First-principles data

Within rev-vdW-DF2, the band of the rock of CH3 bonded to C (mixed with the rock of CH3 bonded to N; rock of CH2 bonded to C and N; the highest in wavenumber of 3 such; one mode per cell) at the reacting site after the step N-H* + Hf(NEtMe)4 → N-Hf(NEtMe)3* + HNEtMe on low-cristobalite SiO₂(101) (NH₂ coverage: 4.9 nm⁻²) (1.6 nm² cell) (remark: not checked against measurements; one of several forms of this termination; the product may have lower forms) is found to have an I_IR per cell (E ⊥ surface) of 12 km/mol.